Calculated properties

- D022 Al3Ti: DFT-PBE E_form -0.4 eV atom⁻¹; vs measured: formation enthalpy = -146.44 kJ/mol, or -0.37944 eV/atom (298 K)